Calculations on one impact of a neutral 35 eV Ar atom on Br-passivated 2×1 Si(100) surface with each dimer atom capped by a single Br (incident along the normal, aimed at a point 0.1 Å from the highest Si atom, on a line that passes 0.77 Å from Br 2.1 Å above the top and 0.10 Å from Si at the top, slab at 0 K) with r²SCAN molecular dynamics (remark: one trajectory, not a mean) yield a final kinetic energy of the remaining atoms after 536 fs of 7.99 eV, a rise in the system's potential energy when the run ends at 536 fs of 12.30 eV and a total energy absorbed by the damping that represents the bulk at the final time of 536 fs of 10.02 eV. With r²SCAN molecular dynamics, we obtain for one impact of a neutral 25 eV He atom on bare (-111)-oriented monoclinic HfO2 surface (incident along the normal, aimed at a point 0.1 Å from the highest Hf atom, on a line that passes 1.69 Å from O at the top and 0.10 Å from Hf 0.9 Å below the top, slab at 0 K) (remark: one trajectory, not a mean) a final kinetic energy of the remaining atoms after 96 fs of 0.47 eV, a rise in the system's potential energy when the run ends at 96 fs of 1.65 eV and a total energy absorbed by the damping that represents the bulk at the final time of 96 fs of 0.01 eV. With r²SCAN molecular dynamics, we obtain for one impact of a neutral 6.8 eV Xe atom on Pt(111) without adsorbates (angle to normal: 30°, impact parameters: 1.53 Å and 1.72 Å (two top-layer Pt atoms), slab temperature: 0 K) (remark: one trajectory, not a mean) a final kinetic energy of the remaining atoms after 417 fs of 1.30 eV, a rise in the system's potential energy when the run ends at 417 fs of 1.60 eV and a total energy absorbed by the damping that represents the bulk at the final time of 417 fs of 1.04 eV.